Computed values

crystal; case; functional; remark; energy of the highest point on the proposed path relative to the adsorbed reactant [eV]; E_max of the proposed path vs. gas-phase reactant [eV]
reaction Sc(acac)3* → Sc(acac)2* + acac* on Al/Sc-terminated Al3Sc(111) precovered with 2.5 CH3CH(CH2)CH3 per nm²; 2.03 nm² cell, acac: acetylacetonate; optB88-vdW//rev-vdW-DF2; "the same calculation in rev-vdW-DF2 missed its lab check on clean surfaces' barriers; the layer rearranges into a higher form than its reference, and a lower one may exist; no saddle, and the path may rise further"; 1.91; -0.93